DFT-r2SCAN gives the (0 1 0) surface of CNa (Immm, #71) (10.8 Å thin film) an electron affinity of 1.8 eV.
DFT-HSE06 gives the (1 0 0) surface of Cu$_2$SnTe$_3$ (Imm2, #44) (4.3 Å thin film) an electron affinity of 4.1 eV.
r2SCAN+rVV10 gives the (11$\bar{2}$0) surface of F$_6$PdSr (R$\bar{3}$m, #166) (14.5 Å thin film) an electron affinity of 6.6 eV.
DFT-r2SCAN gives the (1 0 0) surface of BiS$_3$Sc (P2$_1$/m, #11) (6.1 Å thin film) an electron affinity of 4.3 eV.
DFT-r2SCAN predicts that the (0001) surface of LaO$_3$Y (R$\bar{3}$, #148) (10.2 Å thin film) has an electron affinity of 0.6 eV.
DFT-HSE06 predicts that the (1 0 1) surface of Sb$_2$Sr$_2$Te (I4/mmm, #139) (16.6 Å thin film) has an electron affinity of 2.5 eV.
HSE06@PBE gives a sheet of Sn2PtS6 (C2/m) (2 layers) an electron affinity of 4.6 eV.
HSEsol gives the (0 0 1) surface of AlH$_4$Li (I4$_1$/a, #88) (13.0 Å thin film) an electron affinity of 2.0 eV.
DFT-HSE06 gives the (11$\bar{2}$0) surface of LaPSZn (R$\bar{3}$m, #166) (8.6 Å thin film) an electron affinity of 2.5 eV.
DFT-PBEsol predicts that the (0 1 0) surface of Al$_2$InSb$_3$ (Imm2, #44) (13.3 Å thin film) has an electron affinity of 4.2 eV.
BEEF-vdW predicts that the (1 0 0) surface of As$_4$Ga$_5$N (Imm2, #44) (3.8 Å thin film) has an electron affinity of 3.8 eV.
HISS predicts that the (10$\bar{1}$0) surface of O$_2$SrZn (P3$_1$21, #152) (16.3 Å thin film) has an electron affinity of 1.5 eV.
DFT-r2SCAN gives the (1 1 0) surface of CsPSSe$_2$ (Immm, #71) (11.4 Å thin film) an electron affinity of 3.3 eV.
HISS gives the (0 1 0) surface of La$_2$O$_6$PtZn (P2$_1$/c, #14) (5.7 Å thin film) an electron affinity of 5.1 eV.
DFT-HSE06 gives the (10$\bar{1}$1) surface of hexagonal La$_2$O$_3$ (5.9 Å thin film) an electron affinity of 1.0 eV. Measurements on La2O3 (P-3m1) find an electron affinity of 1.9 eV.
WC predicts that the (100) surface of Ba2MgS2I2 (I4/mmm) (12.4 Å film) has an electron affinity of 2.1 eV.
HISS gives the (0 1 0) surface of BaO$_5$Sr$_4$ (C2/m, #12) (7.3 Å thin film) an electron affinity of 0.9 eV.
HISS predicts that Mo substituting for W (6-fold site) in a sheet of WSTe (1 in 12) has an electron affinity of 3.6 eV.
DFT (LDA) gives the (0 1 0) surface of B$_2$O$_3$-II (9.2 Å thin film) an electron affinity of 1.9 eV.
DFT-PBEsol gives the (11$\bar{2}$0) surface of Al$_3$InP$_3$Sb (R3m, #160) (10.1 Å thin film) an electron affinity of 4.6 eV.
HISS predicts that an isolated sheet of GeS$_3$Si (P2$_1$/c, #14) (1 layer thick) has an electron affinity of 3.1 eV.
DFT-HSE06 gives the (0 0 1) surface of HKSe$_3$ (P$\bar{1}$, #2) (6.3 Å thin film) an electron affinity of 3.3 eV.
rMS-RPBEl predicts that the (0 0 1) surface of Ag$_2$BaHfSe$_4$ (I222, #23) (12.7 Å thin film) has an electron affinity of 3.5 eV.
DFT-PBEsol predicts that the (0 1 0) surface of CdLiRbS$_2$ (C2/m, #12) (8.4 Å thin film) has an electron affinity of 2.7 eV.
r2SCAN+D3(BJ) gives the (1 0 0) surface of S$_4$TeZn$_5$ (I$\bar{4}$, #82) (4.3 Å thin film) an electron affinity of 3.8 eV.
DFT-r2SCAN gives the (0 0 1) surface of scheelite-type BiF$_4$Li (5.6 Å thin film) an electron affinity of 3.0 eV.
DFT-r2SCAN gives the (0 1 0) surface of Br$_2$H$_2$O$_2$PbSr (Cm, #8) (10.1 Å thin film) an electron affinity of 2.1 eV.
DFT-r2SCAN gives the (11$\bar{2}$0) surface of Ge$_3$Sn (R3m, #160) (8.3 Å thick hydrogen-passivated film) an electron affinity of 3.6 eV.
DFT-PBEsol gives the (0 0 1) surface of CaLiSb (Pnma, #62) (16.4 Å thin film) an electron affinity of 1.9 eV.
PBEsol+D3(BJ) predicts that the (0 1 0) surface of I$_3$K$_2$Rb (Immm, #71) (10.7 Å thin film) has an electron affinity of 1.9 eV.
rev-vdW-DF2 gives the (11$\bar{2}$0) surface of AuNSr$_2$ (R$\bar{3}$m, #166) (7.6 Å thin film) an electron affinity of 2.6 eV.
DFT-r2SCAN predicts that the (11$\bar{2}$0) surface of Ga$_2$In$_2$STe$_3$ (R3m, #160) (4.1 Å thin film) has an electron affinity of 4.6 eV.